Computed values

Calculations on Os2ZrAl (Fm-3m) with PBE yield a formation energy of -0.41 eV per atom. With r2SCAN+rVV10, we obtain for Rb3AuO2 (P42/mnm) a formation energy of -1.13 eV per atom.